{"formula": "MnCoSi2", "sg": "P21", "case": "(20-1) surface, no spin", "xc": "PBEsol", "workfunction [eV]": 4.7}